First-principles data

Crystal & Space group & System & Method & Remark & Result \\
\hline
TiMnNi4Cu3Al5 & R3m & (11-20) surface & RPBE & - & adsorption energy of atomic nitrogen at the GGA-RPBE level -0.94 eV \\
barium arsenide (Ba$_{5}$As$_{3}$) & P6$_{3}$/mcm, #193 & (0001) surface plane & RPBE & relaxed again to a volume 8% larger than its try's & adsorption energy of atomic nitrogen at the GGA-RPBE level 0.30 eV \\
cobalt boride (Co$_{3}$B) & I4/mcm, #140 & (001) surface plane, slab: large & RPBE & - & adsorption energy of atomic nitrogen at the GGA-RPBE level -0.71 eV; adsorption energy of atomic oxygen at the GGA-RPBE level -0.46 eV; ΔE_N* − ΔE_O* (RPBE) -0.25 eV \\
(001) Sc$_{2}$AsS surface & I4$_{1}$/amd, #141 & - & RPBE & - & adsorption energy of atomic nitrogen at the GGA-RPBE level 0.61 eV \\
CaYGa2As3 & P3m1 & (11-20) surface & RPBE & - & adsorption energy of atomic nitrogen at the GGA-RPBE level 0.30 eV \\
yttrium iridium telluride (Y$_{3}$IrTe$_{2}$) & C2/m, #12 & - & RPBE & - & adsorption energy of atomic nitrogen at the GGA-RPBE level -1.02 eV \\
CaY4GaS4 & I4/m & (001) surface & RPBE & - & adsorption energy of atomic nitrogen at the GGA-RPBE level -0.77 eV \\
Mo15As11 & Cm & (101) surface, slab: large & RPBE & - & adsorption energy of atomic nitrogen at the GGA-RPBE level -1.07 eV; adsorption energy of atomic oxygen at the GGA-RPBE level -0.99 eV; ΔE_N* − ΔE_O* (RPBE) -0.08 eV \\
HfTi3C3N & Pm & - & RPBE & - & adsorption energy of atomic nitrogen at the GGA-RPBE level 0.02 eV \\
(112) intermetallic Nb$_{2}$Ni$_{5}$Cu surface & P4/mmm, #123 & slab: large & RPBE & - & adsorption energy of atomic nitrogen at the GGA-RPBE level -0.58 eV \\
(11-20) intermetallic Sc$_{4}$Rh$_{3}$Sn surface & R-3m, #166 & - & RPBE & - & adsorption energy of atomic nitrogen at the GGA-RPBE level -1.10 eV \\
La2GaAl3 & R-3m & (0001) surface & RPBE & - & adsorption energy of atomic nitrogen at the GGA-RPBE level -1.02 eV \\
(001) ordered Ta$_{0.5}$Nb$_{0.5}$N surface & Pmm2, #25 & - & RPBE & - & adsorption energy of atomic nitrogen at the GGA-RPBE level -1.23 eV \\
lanthanum cobalt boride (LaCo$_{2}$B$_{2}$) & I4/mmm, #139 & (001) surface plane & RPBE & - & adsorption energy of atomic nitrogen at the GGA-RPBE level -1.32 eV \\
Th4MnFe3Si4 & P-42m & (001) surface & RPBE & - & adsorption energy of atomic nitrogen at the GGA-RPBE level -0.79 eV \\
Ba2O & P-3m1 & (0001) surface & RPBE & - & adsorption energy of atomic nitrogen at the GGA-RPBE level -0.96 eV \\
yttrium tin telluride (Y$_{5}$SnTe$_{4}$) & I4/m, #87 & - & RPBE & - & adsorption energy of atomic nitrogen at the GGA-RPBE level -0.13 eV \\
(001) intermetallic Ba$_{2}$Ga surface & Pnma, #62 & - & RPBE & relaxed again to a volume 12% larger than its try's & adsorption energy of atomic nitrogen at the GGA-RPBE level -0.63 eV \\
(11-20) intermetallic Hf$_{2}$Ru$_{5}$Ga$_{2}$ surface & P-3m1, #164 & - & RPBE & - & adsorption energy of atomic nitrogen at the GGA-RPBE level -1.31 eV \\
(110) intermetallic LuRuAl surface & Cmcm, #63 & - & RPBE & - & adsorption energy of atomic nitrogen at the GGA-RPBE level -1.44 eV \\
barium zinc oxide (Ba$_{4}$Zn$_{2}$O) & P4/nmm, #129 & (001) surface plane & RPBE & - & adsorption energy of atomic nitrogen at the GGA-RPBE level -0.09 eV \\
aluminum silicide (Al$_{12}$Si) & Im-3, #204 & (310) surface plane & RPBE & - & adsorption energy of atomic nitrogen at the GGA-RPBE level -1.18 eV \\
Y2CoRuGa2 & Pmc21 & (011) surface & RPBE & - & adsorption energy of atomic nitrogen at the GGA-RPBE level -0.94 eV \\
thorium osmium boride (ThOs$_{2}$B$_{2}$) & Fddd, #70 & (111) surface plane & RPBE & - & adsorption energy of atomic nitrogen at the GGA-RPBE level -1.01 eV \\